r²SCAN predicts that Ta4Mo (I4/m) has a resistivity from phonons at 300 K (in the basal plane) of 24.42 μΩ cm, a resistivity from phonons at 300 K (along c) of 14.61 μΩ cm, an electron-phonon coupling constant λ of 0.697 and an electrons' mean free path at 300 K of 3.947 nm.
r²SCAN gives Ti4TaIr3 (I4/mmm) a resistivity from phonons at 300 K (in the basal plane) of 28.49 μΩ cm, a resistivity from phonons at 300 K (along c) of 39.56 μΩ cm, an electron-phonon coupling constant λ of 0.222 and an electrons' mean free path at 300 K of 9.945 nm.
r²SCAN gives Sn2AsTe (R-3m) a resistivity from phonons at 300 K (in the basal plane) of 39.03 μΩ cm, a resistivity from phonons at 300 K (along c) of 50.67 μΩ cm, an electron-phonon coupling constant λ of 1.353 and an electrons' mean free path at 300 K of 2.866 nm.
r²SCAN gives Ti2TaW2N5 (P3m1) a resistivity from phonons at 300 K (in the basal plane) of 49.04 μΩ cm, a resistivity from phonons at 300 K (along c) of 331.6 μΩ cm, an electron-phonon coupling constant λ of 0.445 and an electrons' mean free path at 300 K of 3.475 nm.
r²SCAN gives Hf4Mo (R-3m) a resistivity from phonons at 300 K (in the basal plane) of 38.03 μΩ cm, a resistivity from phonons at 300 K (along c) of 36.55 μΩ cm, an electron-phonon coupling constant λ of 0.474 and an electrons' mean free path at 300 K of 4.571 nm.
GGA-PBEsol gives YPd2Al (P63/mmc) a resistivity from phonons at 300 K (in the basal plane) of 13.65 μΩ cm, a resistivity from phonons at 300 K (along c) of 23.52 μΩ cm, an electron-phonon coupling constant λ of 0.360 and an electrons' mean free path at 300 K of 8.079 nm.
r²SCAN gives AlB2-type vanadium diboride a resistivity from phonons at 300 K (in the basal plane) of 9.181 μΩ cm, a resistivity from phonons at 300 K (along c) of 6.423 μΩ cm, an electron-phonon coupling constant λ of 0.314 and an electrons' mean free path at 300 K of 9.533 nm. Experiment gives VB2 (P6/mmm) a resistivity of 22.7 μΩ cm (298 K, probably sintered sample) and a resistivity of 23 μΩ cm (298 K).
r²SCAN predicts that TiRh2Ga (I4/mmm) has a resistivity from phonons at 300 K (in the basal plane) of 136.5 μΩ cm, a resistivity from phonons at 300 K (along c) of 10.96 μΩ cm, an electron-phonon coupling constant λ of 0.419 and an electrons' mean free path at 300 K of 9.822 nm.
r²SCAN gives L11 PdAg a resistivity from phonons at 300 K (in the basal plane) of 3.455 μΩ cm, a resistivity from phonons at 300 K (along c) of 2.209 μΩ cm, an electron-phonon coupling constant λ of 0.144 and an electrons' mean free path at 300 K of 46.94 nm.
r²SCAN predicts that Mg2Ti2Au2AgZn (P-4m2) has a resistivity from phonons at 300 K (in the basal plane) of 27.67 μΩ cm, a resistivity from phonons at 300 K (along c) of 29.63 μΩ cm, an electron-phonon coupling constant λ of 0.263 and an electrons' mean free path at 300 K of 7.471 nm.
GGA-PBEsol gives LaRhIn5 (P4/mmm) a resistivity from phonons at 300 K (in the basal plane) of 11.57 μΩ cm, a resistivity from phonons at 300 K (along c) of 16.87 μΩ cm, an electron-phonon coupling constant λ of 0.247 and an electrons' mean free path at 300 K of 14.07 nm.
GGA-PBEsol gives ZrTaN (P4/nmm) a resistivity from phonons at 300 K (in the basal plane) of 17.10 μΩ cm, a resistivity from phonons at 300 K (along c) of 28.32 μΩ cm, an electron-phonon coupling constant λ of 0.455 and an electrons' mean free path at 300 K of 6.444 nm.
r²SCAN predicts that Ti2Al (P63/mmc) has a resistivity from phonons at 300 K (in the basal plane) of 68.85 μΩ cm, a resistivity from phonons at 300 K (along c) of 41.03 μΩ cm, an electron-phonon coupling constant λ of 0.471 and an electrons' mean free path at 300 K of 2.513 nm.
r²SCAN predicts that TiZn2Sn (P4/mmm) has a resistivity from phonons at 300 K (in the basal plane) of 9.392 μΩ cm, a resistivity from phonons at 300 K (along c) of 10.67 μΩ cm, an electron-phonon coupling constant λ of 0.174 and an electrons' mean free path at 300 K of 16.79 nm.
r²SCAN gives Nb2W3Al (R-3m) (on the lattice of Nb2V3Al) a resistivity from phonons at 300 K (in the basal plane) of 13.22 μΩ cm, a resistivity from phonons at 300 K (along c) of 15.45 μΩ cm, an electron-phonon coupling constant λ of 0.281 and an electrons' mean free path at 300 K of 9.756 nm.
GGA-PBEsol gives LaPt (P63/mmc) a resistivity from phonons at 300 K (in the basal plane) of 20.91 μΩ cm, a resistivity from phonons at 300 K (along c) of 11.56 μΩ cm, an electron-phonon coupling constant λ of 0.300 and an electrons' mean free path at 300 K of 9.572 nm.
r²SCAN predicts that SrAuAl3 (I4mm) has a resistivity from phonons at 300 K (in the basal plane) of 12.38 μΩ cm, a resistivity from phonons at 300 K (along c) of 13.56 μΩ cm, an electron-phonon coupling constant λ of 0.335 and an electrons' mean free path at 300 K of 11.48 nm.
r²SCAN predicts that NbRhAl2 (P4/mmm) has a resistivity from phonons at 300 K (in the basal plane) of 10.74 μΩ cm, a resistivity from phonons at 300 K (along c) of 15.10 μΩ cm, an electron-phonon coupling constant λ of 0.247 and an electrons' mean free path at 300 K of 13.78 nm.
r²SCAN predicts that ZrNiSi2 (P4mm) has a resistivity from phonons at 300 K (in the basal plane) of 21.46 μΩ cm, a resistivity from phonons at 300 K (along c) of 36.25 μΩ cm, an electron-phonon coupling constant λ of 0.565 and an electrons' mean free path at 300 K of 6.800 nm.
r²SCAN gives IrPt2 (I4/mmm) a resistivity from phonons at 300 K (in the basal plane) of 13.84 μΩ cm, a resistivity from phonons at 300 K (along c) of 14.23 μΩ cm, an electron-phonon coupling constant λ of 0.728 and an electrons' mean free path at 300 K of 3.434 nm.
GGA-PBEsol predicts that RuNiIr (I4mm) (on the lattice of RuNiCu) has a resistivity from phonons at 300 K (in the basal plane) of 7.367 μΩ cm, a resistivity from phonons at 300 K (along c) of 10.20 μΩ cm, an electron-phonon coupling constant λ of 0.378 and an electrons' mean free path at 300 K of 6.022 nm.
r²SCAN gives BaZnInSn (R3m) a resistivity from phonons at 300 K (in the basal plane) of 51.95 μΩ cm, a resistivity from phonons at 300 K (along c) of 77.03 μΩ cm, an electron-phonon coupling constant λ of 0.602 and an electrons' mean free path at 300 K of 4.486 nm.
GGA-PBEsol predicts that Al (Fm-3m) (-3.6% uniaxial strain along [111]) (remark: doubtful: the cell may not be fully relaxed) has a resistivity from phonons at 300 K (in the basal plane) of 2.123 μΩ cm, a resistivity from phonons at 300 K (along c) of 2.349 μΩ cm, an electron-phonon coupling constant λ of 0.384 and an electrons' mean free path at 300 K of 24.72 nm. In the lab, unstrained Al (Fm-3m) shows a resistivity of 2.82 μΩ cm (bulk), a resistivity of 2.6 μΩ cm (293 K) and an electron–phonon coupling constant of 0.39 (crystalline state).
r²SCAN gives Zr3O (P6322) a resistivity from phonons at 300 K (in the basal plane) of 181.2 μΩ cm and an electrons' mean free path at 300 K of 2.217 nm.
r²SCAN predicts that SrRuRhAs2 (I-4m2) has a resistivity from phonons at 300 K (in the basal plane) of 34.74 μΩ cm, a resistivity from phonons at 300 K (along c) of 76.96 μΩ cm, an electron-phonon coupling constant λ of 0.400 and an electrons' mean free path at 300 K of 5.574 nm.
GGA-PBEsol predicts that Hf4RhCu (P4/mmm) (on the lattice of Hf4RhAu) has a resistivity from phonons at 300 K (in the basal plane) of 22.36 μΩ cm, a resistivity from phonons at 300 K (along c) of 50.67 μΩ cm, an electron-phonon coupling constant λ of 0.312 and an electrons' mean free path at 300 K of 6.647 nm.
r²SCAN predicts that TaPd2Cu (I4/mmm) has a resistivity from phonons at 300 K (in the basal plane) of 29.51 μΩ cm, a resistivity from phonons at 300 K (along c) of 46.65 μΩ cm, an electron-phonon coupling constant λ of 0.234 and an electrons' mean free path at 300 K of 9.571 nm.
r²SCAN gives LaNiZnSi (R3m) (on the lattice of LaNiZnAl) a resistivity from phonons at 300 K (in the basal plane) of 55.94 μΩ cm, a resistivity from phonons at 300 K (along c) of 125.4 μΩ cm, an electron-phonon coupling constant λ of 1.127 and an electrons' mean free path at 300 K of 2.883 nm.
r²SCAN predicts that Ti5W4 (P-3m1) has a resistivity from phonons at 300 K (in the basal plane) of 65.01 μΩ cm, a resistivity from phonons at 300 K (along c) of 55.31 μΩ cm, an electron-phonon coupling constant λ of 1.075 and an electrons' mean free path at 300 K of 1.975 nm.
r²SCAN predicts that BaSrPt2As2 (P-3m1) has a resistivity from phonons at 300 K (in the basal plane) of 46.05 μΩ cm, a resistivity from phonons at 300 K (along c) of 745.4 μΩ cm, an electron-phonon coupling constant λ of 1.086 and an electrons' mean free path at 300 K of 2.444 nm.
r²SCAN gives Ta2ZrN3 (P63/mmc) (on the lattice of Ta2NbN3) a resistivity from phonons at 300 K (in the basal plane) of 19.39 μΩ cm, a resistivity from phonons at 300 K (along c) of 57.03 μΩ cm, an electron-phonon coupling constant λ of 0.631 and an electrons' mean free path at 300 K of 6.331 nm.
r²SCAN predicts that Ti3Nb3Al2C4 (P-3m1) has a resistivity from phonons at 300 K (in the basal plane) of 27.87 μΩ cm, a resistivity from phonons at 300 K (along c) of 223.5 μΩ cm, an electron-phonon coupling constant λ of 0.314 and an electrons' mean free path at 300 K of 7.902 nm.